{"compound": "substrate-free ZrO2 film 6 cation layers thick, cut parallel to the (-111) plane of the monoclinic P21/c crystal", "system": "bare, defects per 44 Å²: 2 Lu on Zr and 1 V_O, dopant position: middle layers", "method": "one-shot HSE06 on r2SCAN+rVV10 orbitals and geometries", "remark": "not checked against measurements", "solution energy (taking up bixbyite Lu2O3 and giving off monoclinic ZrO2) [eV per Lu]": 0.645}